- Cu₂AgInTiSe₄ (P4̄2m, #111): DFT-r2SCAN V/N 25.3 Å³ per atom
- Fe3N2 (R-3c): DFT-HSE06 near-Fermi-level density of states (DOS, window half-width ≈ 0.2 eV) 0.586 states/eV per atom
- C8H7BrSe2 (P-1): HSE06+D3 volumetric mass density 2.336 g/cc, nearest-neighbor distance averaged over all atoms 1.291 Å, lattice parameter a 7.582 Å, lattice parameter b 8.008 Å, lattice parameter c 8.408 Å, mean first-shell distance ⟨R⟩ for the Se site 1.665 Å
- In₄Al₂Sb₃As₃ (P4̄m2, #115): DFT-r2SCAN (remark: doubtful: the gap is so narrow that the bands may be inverted) direction-averaged hole mass m_h (harmonic mean) 0.061 m_0
- intermetallic HfMo₅ (Cmmm, #65), keeping the VMo₅ lattice: OFR2 near-Fermi-level density of states (DOS, window half-width ≈ 0.2 eV) 0.445 states/eV per atom
- NbZrW2C4 (Imma), Imma order with 46% unlike pairs: r²SCAN+rVV10+SOC near-Fermi-level density of states (DOS, window half-width ≈ 0.4 eV) 0.339 states/eV per atom
- Sr₂CaMgCl₈ (strontium calcium magnesium chloride) (Cmmm, #65): HSEsol computed bandgap energy 6.04 eV
- CrTi₂NbN₄ (chromium titanium niobium nitride) (I4̄m2, #119): PET-OMat-S (machine-learned potential) formation energy from the elements -1.21 eV atom⁻¹